Crystal; Symmetry; Theory; Result
monoclinic AuAsO4; Cc; r2SCAN+rVV10; "principal component of the electric field gradient at the arsenic site 7.38 ×10²¹ V/m²; EFG asymmetry parameter η at the As site 0.59; magnitude of e²qQ/h at the As site 55.5 MHz; max. NQR freq. (As) 29.3 MHz"
cubic intermetallic KBaPb4; F-43m; r²SCAN; "free-carrier plasma frequency 6.31 eV; rms band velocity at the Fermi level 10.4 ×10⁵ m/s; product of resistivity and mean free path 13.3 ×10⁻¹⁶ Ω m²"
triclinic C10H14N3NaO5S; P-1; r2SCAN + spin-orbit coupling; "valence-band spin splitting 0.00 meV; linear-in-k valence-band spin-splitting parameter 0.00 eV Å; SOC-induced conduction-band spin splitting 0.00 meV; SOC-induced spin-splitting parameter α (conduction band) 0.00 eV Å"
hexagonal yttrium cobalt phosphide (YCoP); P6_3/mmc; r²SCAN; "shortest Co–P distance 2.21 angstrom; shortest Y–Co distance 2.95 angstrom; shortest Y–P distance 2.97 angstrom"
orthorhombic intermetallic SrNi2In; Pmma; r²SCAN; "magnitude of e²qQ/h at the In site 160 MHz; max. NQR freq. (In) 24.9 MHz"
triclinic C16H17BrN2O4; P-1; r2SCAN+rVV10; "mean atoms-in-molecules (AIM) charge on C 0.39 e; mean atoms-in-molecules (AIM) charge on H 0.06 e; mean atoms-in-molecules (AIM) charge on O -1.17 e; mean atoms-in-molecules (AIM) charge on N -1.28 e; mean atoms-in-molecules (AIM) charge on Br -0.16 e"
tetragonal intermetallic BaMg2IrAl; P4/mmm; r²SCAN; "principal component of the electric field gradient at the barium site 0.48 ×10²¹ V/m²; EFG asymmetry parameter η at the Ba site 0.00; magnitude of e²qQ/h at the Ba site 2.72 MHz; max. NQR freq. (Ba) 1.36 MHz; principal component of the electric field gradient at the magnesium site -4.90 ×10²¹ V/m²; EFG asymmetry parameter η at the Mg site 0.19"
trigonal CsLaFeZr6Cl18; P-31c; r2SCAN+rVV10; splitting of the top two valence bands 0.00 eV
orthorhombic intermetallic Sr2IrSn6; Amm2; r²SCAN; "free-carrier plasma frequency 3.98 eV; rms band velocity at the Fermi level 5.94 ×10⁵ m/s; product of resistivity and mean free path 20.5 ×10⁻¹⁶ Ω m²; smallest intraband plasma frequency 1.62 eV; largest principal plasma frequency 4.78 eV; ρλ along the most favorable axis 14.3 ×10⁻¹⁶ Ω m²"
triclinic C14H12MnNO3; P-1; r2SCAN+rVV10; "effective hole mass 4° away from the [10−1] direction 5.9 m₀; m* of holes at 24° from the a-axis 8.6 m₀"
NbPt9Ga2; P4/mmm; r²SCAN; N(EF) including spin-orbit coupling 0.40 per eV per atom
monoclinic CsC2O2; C2/m; r²SCAN; "effective electron mass at 6° to the ab-plane normal 5.9 m₀; effective electron mass in the b direction 7.8 m₀; me* (6° from [100]) 9.2 m₀"